- hexagonal BaPd3Pt2 (P6/mmm, hexagonal), wavelength: 633, thickness: 10: GGA-PBEsol mean absorption cross section per unit volume of a small sphere in water at wavelengths from 400 to 700 nm 16.0 μm² per μm³, mean absorption cross section per unit volume of a small sphere in water at wavelengths from 700 to 1350 nm 4.1 μm² per μm³, imaginary part of the interband dielectric function averaged over 800–2500 nm 41.6
- tetragonal Au2Zn2Sb (I4/mmm, tetragonal), wavelength: 633, thickness: 10: GGA-PBEsol mean absorption cross section per unit volume of a small sphere in water at wavelengths from 400 to 700 nm 10.9 μm² per μm³, mean absorption cross section per unit volume of a small sphere in water at wavelengths from 700 to 1350 nm 3.2 μm² per μm³, imaginary part of the interband dielectric function averaged over 800–2500 nm 42.5